Simulation summary

| Crystal | System | Functional | Remark | Result |
|---|---|---|---|---|
| CuAu-type In$_{0.5}$Ga$_{0.5}$As | carbon-carbon pair (C$_{As}$–C$_{As}$), (001)-layered In/Ga ordering (the real material is mostly random), +2 charge state, C1 defect symmetry | DFT (r2SCAN) | - | bond length C-C (at the defect, 64-site cell, one k-point) 1.255 Å; net spin moment 0 μB |
| hydroxylated (0001) surface of wurtzite ZnO with 5.6 bridging OH groups per nm² | C atom (in C8H21N2Sn; bonded to 3 C and Sn) of the adsorbed product of the step O-H* + Sn(tBu)(NMe2)3 → O-Sn(tBu)(NMe2)2* + HNMe2, surface coverage 0.92 nm⁻² | r2SCAN+rVV10 | the slab has an unscreened polarization field; the product may have lower forms | bond length C-C 1.53 Å; bond length C-Sn 2.21 Å; height above the adsorbate-free surface's top heavy atom 3.6 Å |